DFT results

Within r²SCAN+rVV10, a surface Ta atom (bonded to 5 N, and to Cl of the adsorbate; 0.6 Å below the adsorbate-free surface's top heavy atom; one of 4 alike) beside reacted SiCl4 (split into Si (on N) and 4 × Cl (on Ta)) on clean, distorted cubic TaN(100) surface (coverage 0.65 per nm²) (remark: the thin slab distorts; the surface is metastable, as it has a lower form; other products may be lower) is found to have a shortest bond length Ta-N of 2.25 Å, a longest bond length Ta-N of 2.31 Å and a bond length Ta-Cl (to the adsorbate) of 2.47 Å.